DFT-PBE run on tetragonal Li6NBr3 (space group I4/m), started as Cm finished: energy relative to the I4/m phase = 0.000 meV per atom
DFT-PBEsol run on tetragonal Y3Si6N11 (space group P4bm) (remark: doubtful) finished: electron band mass = 1.93 m0
EAM (force field) run on Al finished: B0 = 81 GPa [experiment: bulk modulus = 76 GPa (fcc, 298 K, from elastic constants)]
DFT-PBE run on Sn3CaO4, two-dimensional crystal, +2% biaxial strain in its plane (remark: doubtful) finished: EA = 3.06 eV
DFT-PBEsol run on CsCl-type RuSi finished: cell volume per atom = 12.3 Å3/atom
GW (G₀W₀@LDA) run on tetragonal ZrCaO3 (space group P4mm) finished: calculated band gap = 5.27 eV
PBE+D3 run on paraguanajuatite (Bi2Se3) finished: lowest Γ-point phonon frequency excluding acoustic modes (imaginary reported as negative) = 41.94 cm-1
DFT (r2SCAN) run on ordered W0.5Mo0.5Te2, two-dimensional crystal, +2% biaxial strain in its plane (remark: without LO-TO splitting) finished: highest phonon wavenumber at q = 0 (without LO–TO splitting) = 279 cm-1
DFT (LDA) run on rhombohedral OsTaLi2O6 (space group R3), +1.2% biaxial strain in the (0001) plane finished: net magnetic moment μ = 0.16 μ_B/atom
GFN1-xTB (tight binding) run on orthorhombic ordered Zr0.25Ti0.75O2 (space group Immm), +2% biaxial strain in the (001) plane finished: cell volume per atom = 10.1 Å3/atom
MACE-MPA-0 (machine-learned potential) run on orthorhombic Co5IrTa2 (space group Amm2), -1.2% biaxial strain in the (010) plane finished: cell volume per atom = 12.6 Å3/atom
PET-OMAD-S (machine-learned potential) run on RhAuPb4 (space group I422), +1.6% uniaxial strain along [110], other dimensions held finished: strain energy Es = 1.844 meV per atom, axial stress under uniaxial loading (tensile positive) = 1.543 GPa
DFT (r2SCAN) run on NiAs-type TiAs, -0.8% biaxial strain in the (0001) plane finished: perpendicular strain ε⊥ along the (0001) normal = 0.748 %
MS2 run on rock-salt MoN finished: average DOS within approximately ±0.2 eV of the Fermi level = 0.809 states/eV per atom, average vF = 6.170 10⁵ m/s
DFT-PBE run on VWSe2Te2, two-dimensional crystal, on the lattice of WMoSe2Te2 finished: average DOS within approximately ±0.2 eV of the Fermi level = 0.515 states/eV per atom
DFT-PBE run on orthorhombic ordered Sc0.5In0.25Ga0.25N (space group Pmm2) finished: calculated direct gap Eg,dir = 1.766 eV